rhombohedral Rh2Cu3 (R-3m) was studied in r2SCAN+rVV10, where its theoretical energy band gap equals 0.0 eV.
Within MACE-MPA-0 (machine-learned potential), tetragonal MnFeSi4 (P4/mmm) is found to have a volume per atom of 13 A^3/atom.